Task: estimate the r²SCAN+rVV10 result for N-adsorbed W(110) (θ = 1.2 N/nm², initially adsorbate-free surface) (surface area of 0.85 nm² per cell) (remark: this method missed its lab check on level shifts).
Answer: work function 5.01 eV and change in work function from the unmodified surface 0.07 eV

Task: estimate the rev-vdW-DF2 result for adsorbed CH3CH(CH3)NCCH2 on the Al/Cu-terminated (001) facet of the η2 phase of CuAl (lattice parameters a > c > b).
Answer: zero-point energy change on adsorption 0.06 eV, net Bader charge on the adsorbate -1.59 e, work function change on adsorption (one adsorbate per 1.23 nm²) -0.30 eV and highest harmonic wavenumber of the adsorbate 3038 cm-1

Q: What does r²SCAN ΔSCF on r²SCAN+rVV10 geometries give for an N atom (in C4H13N2Si; bonded to 2 C and Si, and to Ge of the surface) of the adsorbed product of the step SiH(NMe2)3 → SiH(NMe2)2* + NMe2* on bare (100)-oriented germanium surface with asymmetric dimers in a primitive (2×2) pattern (coverage = 0.78/nm2) (remark: its lab check passed, but had no case like this; the product may have lower forms)?
A: The core-level N 1s binding energy (from the vacuum level of the adsorbate-free surface, calibrated to one measured line) is 404.42 eV.

Task: estimate the hybrid DFT (HSE06) result for O on N's site next to Zn on Al's site in wurtzite AlN (P63mc) (charge +1, spin 1/2, about Cs symmetry, nucleus: N with 3 Al at 1.86 to 1.90 Å and 1 Zn at 1.92 Å, 3.26 Å from the atom with the most spin, mean of 2 alike).
Answer: principal ¹⁴N hyperfine value (smallest in size) -2.11 MHz, principal ¹⁴N hyperfine value (middle in size) -2.15 MHz, principal ¹⁴N hyperfine value (largest in size) 13.8 MHz and core-polarization part of the isotropic ¹⁴N hyperfine coupling -5.24 MHz

Task: estimate the DFT (r2SCAN) result for a Zn atom (bonded to 4 O; 3.75 Å from the defect) at an O vacancy holding one H (charge +1; as H on metal; the missing O was bonded to 3 In and 2 Zn; nearest metals Zn at 1.9 Å, In at 2.1 Å, In at 2.5 Å, In at 2.7 Å and Zn at 2.7 Å) in non-crystalline In-Zn oxide of metal composition In:Zn = 1:2 (remark: not checked against measurements; a learned potential made the glass; without the cell's charged background, about 0.2 eV higher per unit of positive charge; with the core hole its sign may differ).
Answer: initial-state Zn 1s binding-energy shift (relative to its element's mean in the defect-free film) 0.44 eV and initial-state Zn 1s binding-energy shift (relative to the same atom without the defect) 0.41 eV

Q: What does r²SCAN+rVV10//rev-vdW-DF2 give for HCOOH* → CHOH* + O* on Mo(321) already carrying 3.6 × 10¹⁴ N(CH3)2/cm² (in-plane cell area 1.11 nm²) (remark: not checked against measurements; an adsorbed state may be short-lived)?
A: The reaction energy (each species adsorbed separately) is -0.97 eV.

Q: What does rev-vdW-DF2 give for SiHI2(ads) on Si-terminated t-WSi2(112) (I precoverage = 5.6 nm⁻²) (in-plane cell area 1.24 nm²) (remark: this method missed its lab check on clean surfaces; the surface itself rearranges; the layer rearranges into a higher form than its reference, and a lower one may exist; an adsorbed state may be short-lived; the layer has a lower arrangement that the search missed; may include a further rebuilding of the surface)?
A: The change in adsorption energy from the clean surface (positive if weaker) is 1.40 eV.

Task: estimate the LAK on r²SCAN geometries result for an O atom (bonded to 2 Ga and 2 Zn; 2.93 Å from the defect) at interstitial H (charge -1; as H on metal; nearest metals Zn at 1.8 Å, In at 1.8 Å, In at 2.7 Å, Zn at 3.3 Å and Zn at 3.3 Å) in amorphous In-Ga-Zn-O (In:Ga:Zn = 3:2:1) (remark: such values missed their lab check; a learned potential made the glass; usually not the lowest form at this charge).
Answer: quadrupole coupling C_Q of ¹⁷O 3.85 MHz

Q: What does HSE06 on r²SCAN geometries give for the Ga vacancy at the As core of the Frank partial of vacancy type in GaAs (F-43m) (Burgers vector 1/3⟨111⟩, line along ⟨110⟩, fault plane (111), lowest core structure found, one defect per 16.0 Å of line) (remark: not checked against measurements)?
A: The most stable charge state (at the core, Fermi level at mid-gap) is -1 e, the most stable charge state (in the bulk, Fermi level at mid-gap) is -2 e, the transition level above the bulk valence band (+3/+1, in the bulk) is 0.19 eV, the transition level above the bulk valence band (+1/-2, in the bulk) is 0.51 eV and the transition level above the bulk valence band (-2/-3, in the bulk) is 0.71 eV.

Task: estimate the HISS result for F on O's site in wurtzite BeO (P63mc) (net spin 0 μB at charge -1 and 1 μB at charge -2) (remark: one charge is never the lowest (negative U); such barriers missed their lab check, and real ones can be far lower).
Answer: classical capture barrier from the configuration-coordinate curves (electron capture at charge -1) 0.22 eV and Marcus capture barrier (electron capture at charge -1) 0.20 eV

Q: What does DFT (r2SCAN) give for rutile GeO2 (P42/mnm) with Sn on 4.17% of the Ge sites (1.5×10²¹ cm⁻³) (periodic array of neutral dopants, at the undoped r2SCAN lattice, site symmetry mmm) (remark: not checked against measurements)?
A: The mean nearest-neighbor distance of Sn is 2.005 Å, the shortest nearest-neighbor distance of Sn is 2.003 Å, the longest nearest-neighbor distance of Sn is 2.009 Å, the displacement of Sn from the lattice site is 0.00 Å and the mean nearest-neighbor distance of the replaced atom in the undoped host is 1.888 Å.

Q: What does ωB97M-V/SMD//B3LYP-D4 give for wet-chemical Si-Si bond oxidation by aqueous peracetic acid in a Si(OH)3-SiH2SiH3 cluster representing silicon (extra explicit H2O: 3, etchant: 1 mol/L, reaction type: multistep oxidation) (remark: this method missed its lab check; the change with temperature is unreliable)?
A: The Gibbs energy barrier at 80 °C (largest rise from the reactants or any minimum reached first) is 86.6 kJ/mol and the log10 of the Eyring rate per bond in s⁻¹ (80 °C, 1 mol/L of etchant) is 0.1.

Task: estimate the rev-vdW-DF2//r²SCAN+rVV10 result for the reaction O-H* + O-Ti(NMe2)3* → (O)2Ti(NMe2)2* + HNMe2 (later ligand exchange; following O-H* + Ti(NMe2)4 → O-Ti(NMe2)3* + HNMe2; the grafted Ti is bonded to one O and one OH of the surface) on hydroxyl-terminated hexagonal La2O3(0001) with a surface OH density of 10.0 nm⁻² (A = 1.20 nm² per surface cell) (remark: r2SCAN+rVV10 missed its lab check on barriers).
Answer: activation barrier 0.13 eV and reverse barrier (from the adsorbed products) 0.14 eV

Q: What does r²SCAN+rVV10//rev-vdW-DF2 give for the reaction CHCO* → CH* + CO* on Ir(100) (remark: the same calculation in rev-vdW-DF2 missed its lab check)?
A: The activation barrier from the adsorbed reactant is 0.51 eV.

Task: estimate the HSEsol result for a substitutional Sr impurity at the La site in rhombohedral lanthanum aluminate (#167) (charge-state-specific ground-state geometry) (remark: rough, as the host's stress is far from linear; the supercell may bias an open shell's anisotropy; not checked against measurements).
Answer: slope of the formation energy with tensile biaxial strain in the (001) plane (charge +1, Fermi level at the valence band top) -38 meV/%, slope of the formation energy with tensile strain under uniaxial stress along [100] (charge +1, Fermi level at the valence band top, minimum over orientations) -32 meV/% and slope of the formation energy with tensile strain under uniaxial stress along [100] (charge +1, Fermi level at the valence band top, maximum over orientations) 23 meV/%

Q: What does DFT (r2SCAN) give for the 12 Ga atoms in non-crystalline Ga-Zn oxide of metal composition Ga:Zn = 1:5 (no defects, quench #7) (remark: such values missed their lab check; a learned potential made the glass)?
A: The mean size of the quadrupole coupling C_Q of ⁷¹Ga (over all) is 15.4 MHz and the mean size of the quadrupole coupling C_Q of ⁷¹Ga (over the 11 bonded to 4 O) is 15.5 MHz.

Task: estimate the hybrid DFT (HSE06) result for a substitutional Mg impurity at the Hf site next to a substitutional W impurity at the Hf site in HZO (#7) (polar orthorhombic phase, Hf and Zr in alternate (001) planes, charge +1, spin 1/2, about C1 symmetry, nucleus: Hf with 7 O at 2.02 to 2.28 Å, 2.28 Å from the atom with the most spin) (remark: the isotropic part lacks core polarization).
Answer: isotropic ¹⁷⁷Hf hyperfine coupling a -14.7 MHz and axial ¹⁷⁷Hf hyperfine coupling b (A∥ = a + 2b) -0.85 MHz

Q: What does r²SCAN+rVV10 on rescaled rev-vdW-DF2 geometries give for diffusion of subsurface O toward the Ru(10-10) surface (O adlayer at 14.4 at./nm² (10 at./cell), only the most weakly held atom starting below the surface, from its energetically preferred site within a depth of 2.15 Å to its preferred surface site) (remark: not checked against measurements)?
A: The overall barrier (without zero-point energy) is 0.80 eV.

Task: estimate the HSE06 on r²SCAN geometries result for an O atom (bonded to 2 In and 2 Zn; 2.85 Å from the defect) at interstitial H (charge +1; as a hydroxyl; nearest metals Zn at 2.4 Å, Zn at 2.4 Å, In at 2.6 Å, Ga at 2.7 Å and In at 2.9 Å) in amorphous In-Ga-Zn oxide (In:Ga:Zn = 5:1:6) (remark: such values missed their lab check; a learned potential made the glass).
Answer: quadrupole coupling C_Q of ¹⁷O 2.41 MHz

Task: estimate the DFT (PBEsol) result for Ni solute substituting for Ta at the edge dislocation with Burgers vector 1/2⟨111⟩ in tantalum (#229) (b = 1/2⟨111⟩, line direction ⟨112⟩, slip plane (110), defect spacing of 8.0 Å along the line).
Answer: distance from Ni to its nearest atom (at the core) 2.47 Å, Löwdin charge of Ni (at the core) 0.50 e, distance of its best site from the core's centre 0.9 Å and excess Voronoi volume of its best site in the clean core -2.7 %

Task: estimate the hybrid DFT (HSE06) result for Nb on Al's site in Al8SbAs7 (F-43m) (an ordered alloy, on the 16e site with 4 As neighbours at a mean 2.48 Å).
Answer: emission width at 300 K (electron capture at charge +1) 0.22 eV

Q: What does rev-vdW-DF2//r²SCAN+rVV10 give for the reaction Ga* + 3 F* + 3 Zn(C2H5)2(g) → Ga vacancy + Ga(C2H5)3(g) + 3 ZnF(C2H5)(g) at a top Ga atom (originally bonded to 6 F) on GaF3(01-12) at its sixfold site (2.01 nm² cell) (remark: r2SCAN+rVV10 missed its lab check on which materials etch)?
A: The overall reaction energy per atom removed is 2.81 eV.

Q: What does r²SCAN ΔSCF on r²SCAN+rVV10 geometries give for a Si atom (in ClSi; bonded to Cl, and to 2 N of the surface) of reacted SiCl2 (split into ClSi (on N and Ta) and Cl (on Ta)) on bare, distorted (100) surface of cubic TaN (coverage = 0.65/nm2) (remark: not checked against measurements; the thin slab distorts; the surface is metastable, as it has a lower form; includes a rearrangement of the slab; the slab is probably too thin, so it may be 0.4 eV off; other products may be lower)?
A: The core-level Si 2p3/2 binding-energy shift (relative to Si bonded to 2 Cl in gaseous SiCl2, after adding the adsorbate-free surface's work function) is -5.43 eV, the initial-state part of the Si 2p3/2 shift (relative to Si bonded to 2 Cl in gaseous SiCl2, after adding the adsorbate-free surface's work function) is -2.06 eV and the final-state (screening) part of the Si 2p3/2 shift (relative to Si bonded to 2 Cl in gaseous SiCl2, after adding the adsorbate-free surface's work function) is -3.37 eV.

Q: What does RPBE on r²SCAN geometries give for Cu diffusion via vacancies in niobium disilicide (#180) (Si-site substitutional–vacancy pair, vacancy also on the Si site) (remark: not checked against measurements; activation energies built on it missed their lab check)?
A: The migration barrier (along [001]) is 0.72 eV, the upper bound on the migration barrier (in all three dimensions) is 0.96 eV and the top of the highest hop in which the guest moves (above the lowest guest-vacancy pair) is 0.72 eV.

Task: estimate the hybrid DFT (HSE06) result for a Si atom (bonded to 3 Si at 2.34 to 2.40 Å; 3.5 Å from the defect's centre; 7.6 Å into the Si from the interface) at a Si vacancy (charge -2; 7.7 Å into the Si from the interface) in a stack of 1.5% biaxially compressed SiO2/Si(001) (remark: one small model of the interface).
Answer: intrinsic-atomic-orbital (IAO) charge of Si (ground state) -0.15 e

Task: estimate the PBEsol on r²SCAN geometries result for an Pd atom dissolved interstitially in amorphous Ti47N33O20 (seeded in the largest open-volume sites and relaxed, site-averaged) (remark: the same calculation in r2SCAN missed its lab check; a learned potential made the glass; other atoms move most in some hops; single hops understate the barrier to diffusion).
Answer: barrier of the easiest single hop 1.15 eV and solution energy at the easiest hop's saddle (against bulk Pd) 2.27 eV

Task: estimate the DFT (PBEsol) result for non-polar orthorhombic (Pbcn) Hf0.5Zr0.5O2 (clamped to the polar phase's (101) plane at +3% biaxial strain, in its own lowest orientation, one quasi-random Hf16Zr16O64 cell) (remark: not checked against measurements).
Answer: shortest edge of the pseudocubic cell 4.953 Å, middle edge of the pseudocubic cell 5.185 Å and longest edge of the pseudocubic cell 5.671 Å

Task: estimate the r²SCAN+rVV10 on rescaled r²SCAN geometries result for the bound B–vacancy pair, with the vacancy on the Co site, in cobalt monosilicide (#198) (B coordinated by 3 Co and 4 Si, vacancy formation energy included, B referenced to α-rhombohedral boron and removed Co to elemental Co) (remark: not checked against measurements).
Answer: solution energy (without zero-point energy) 3.82 eV

Q: What does PBE0-D3(BJ)/SMD//B3LYP-D4 give for the Si-H bond of Si(OSiH3)2(SiH3)-H, a model cluster for native silicon oxide, oxidized by aqueous ClO⁻ (extra explicit H2O: 3, etchant: 1 mol/L, reaction type: multistep oxidation) (remark: this method missed its lab check; no saddle was found, so a constrained structure stands in for it; in ωB97M-V/SMD it lies below a neighboring minimum, so is no barrier from that side)?
A: The Gibbs energy of the first transition state relative to the separated reactants (Si-O forms, 25 °C) is 35.5 kJ/mol.

Q: What does r²SCAN+rVV10 give for a wurtzite Al0.67Sc0.33N(0001) thin-film capacitor with its top and bottom Pt(111) electrodes shorted together (8 cation planes thick, ordered alloy with zigzag chains of the rarer cation, fcc Pt strained to fit the film, abrupt single-domain model, with Hf in place of all the outermost cations at its top interface, polarized toward the top interface, planes counted from the interface that the polarization points away from) (remark: not checked against measurements)?
A: The out-of-plane polar cation-anion offset in cation plane 1 is 0.41 Å, the out-of-plane polar cation-anion offset in cation plane 2 is 0.48 Å, the out-of-plane polar cation-anion offset in cation plane 3 is 0.48 Å, the out-of-plane polar cation-anion offset in cation plane 4 is 0.48 Å, the out-of-plane polar cation-anion offset in cation plane 5 is 0.48 Å and the out-of-plane polar cation-anion offset in cation plane 6 is 0.46 Å.

Q: What does transition-state theory on HSE06-D3(BJ)//r²SCAN+rVV10 with a ωB97M-V cluster correction give for the etch step (*Ge)2(*GeH)Si(OH) + H2O(g) → (*Ge)(*GeH)Si(OH)2 + *GeH (H2O breaking the Si-Ge back bond) on dimerized Si0.5Ge0.5(100) with OH at the Si end and H at the Ge end of each dimer, on alternating sides of the row (Si site, starting coordination 1 O (1.66 Å) + 3 Ge (2.38, 2.39, 2.46 Å), rupture of the 2.39 Å bond, lateral cell area 1.22 nm²) (remark: r2SCAN+rVV10 missed its lab check on barriers; one random arrangement of the alloy)?
A: The log10 of the rate of crossing the barrier in s⁻¹ (from the gas at 1 Torr, per free site, 25 °C) is -14.9, the log10 of the rate of crossing the barrier in s⁻¹ (from the gas at 1 Torr, per free site, 250 °C) is -7.9, the log10 of the rate of crossing the barrier in s⁻¹ (from the gas at 1 Torr, per free site, 600 °C) is -4.1, the log10 of the rate constant of crossing the barrier in s⁻¹ (from the adsorbed state, 25 °C) is -13.7, the log10 of the rate constant of crossing the barrier in s⁻¹ (from the adsorbed state, 250 °C) is -2.9 and the log10 of the rate constant of crossing the barrier in s⁻¹ (from the adsorbed state, 600 °C) is 2.9.

Q: What does HSE06 ΔSCF on r²SCAN geometries give for an O atom (of a hydroxyl; neighbours Zn at 2.01 Å (which has 4 O), Zn at 2.06 Å (4 O), In at 2.17 Å (5 O); H at 0.999 Å; 1.0 Å from the defect) at an O vacancy holding two H (charge +2; as one H on metal and a hydroxyl; the missing O was bonded to 4 Zn; nearest metals Zn at 1.9 Å, Zn at 2.0 Å, Zn at 2.2 Å, Zn at 2.4 Å and Zn at 2.7 Å) in amorphous In-Zn oxide (In:Zn = 1:5) (remark: a learned potential made the glass; without the cell's charged background, about 0.2 eV higher per unit of positive charge)?
A: The core-level O 1s binding-energy shift (relative to its element's mean in the defect-free film) is 1.54 eV.